LiCuO2 (lithium copper oxide) [C2/m] (reaction: cathode_Li) was studied in the RPA on a reaction (on r2SCAN's orbitals, with some energies from r2SCAN) (remark: from its rivals), where its mean voltage with Li down to 1.5 V by the RPA equals 2.43 V.